Simulation summary

Within vdW-DF, Nb5AsTe2 (P1) (middle pair) (remark: doubtful: it includes the strain energy of another functional's geometry) is found to have a pair binding energy (negative = bound) of -0.570 eV.
The point defect S_Te (site 4 of 6) in ordered Cd0.5Hg0.5Te (P3m1) (1/24 substitution) was studied in DFT-r2SCAN, where its substitution energy E_sub equals 0.16 eV.
Within DFT-r2SCAN, Li3AgF4 (Pm-3m) is found to have an atomic volume of 11.3 Å³ per atom.
The point defect V_Ni^{0} in BaFeNiP2 (C2) (relative to the pure elements, supercell of 30 atoms) was studied in PET-OMat-S (machine-learned potential), where its formation energy equals 1.61 eV.
Within DFT-HSE06, a neutral C interstitial in Ti4SbN2S (P-6m2) (32-atom cell) is found to have an electronic DOS in a window of about ±0.4 eV centered on the Fermi energy of 0.320 states/eV per atom.
The (001) surface of Mg8Ga (I4/mmm) (6.6 Å film) was studied in DFT-r2SCAN, where its electronic DOS in a window of about ±0.2 eV centered on the Fermi energy equals 0.575 states/eV per atom.
Within HSEsol, Ti5Ru4Al (P4/mmm) is found to have a calculated band gap of 0.00 eV.
Within r²SCAN+SOC, a neutral Si-on-Ge antisite (site 3 of 6) in Ge3Si (R3m) (72-atom cell, Ge-rich) (remark: doubtful: it includes the strain energy of another functional's geometry) is found to have a formation energy of -0.07 eV.
La2PdN2 (I4/mmm) was studied in PET-OMat-S (machine-learned potential), where its atomic volume equals 18.0 Å³ per atom.
Within DFT-r2SCAN, CaBiS2Cl (C2/m) is found to have a unit-cell edge length a of 13.35 Å, a unit cell dimension b of 4.013 Å, a c-axis lattice parameter of 9.997 Å, a mass density of 4.327 g/cm3, an average nearest-neighbor distance of 2.678 Å and a lattice angle β of the conventional cell of 92.09 degrees.
A 2D sheet of NiCuS4 (C2/c) (1 ML) was studied in TM, where its E_vac − EF equals 5.01 eV.
The point defect V_Al^{0} (next to 2 Al) in Ca5Al4 (C2/m) (36-atom simulation cell, Al-rich chemical potentials) was studied in r²SCAN+rVV10 (remark: doubtful: it includes the strain energy of another functional's geometry), where its formation energy equals 1.00 eV.
Within DFT-r2SCAN, the point defect V_Sc^{0} in Sc2HfIn3 (P4/mmm) (relative to the pure elements, supercell of 24 atoms) is found to have a formation energy of 1.24 eV.
The (010) surface of WRh2 (Pnma) (6.5 Å film) was studied in DFT-r2SCAN, where its average nearest-neighbor distance equals 2.594 Å, its distance between the top and bottom atomic planes of the slab equals 4.428 Å and its separation of the closest pair of atoms equals 2.567 Å.
The point defect V_Si^{0} (5-fold site) in Ca2ScPt4Si3 (C222) (30 atoms per supercell) was studied in DFT-r2SCAN, where its electronic DOS in a window of about ±0.4 eV centered on the Fermi energy equals 0.501 states/eV per atom.
Within DFT-HSE06, the point defect Te_Br in Ba2F2BrI (P4mm) (1/4 substitution) is found to have a unit-cell edge length a of 4.562 Å, a c-axis lattice parameter of 8.291 Å, a mean dopant–neighbour distance over the 8 closest atoms of 3.538 Å and a volume change per atom of 2.332 %.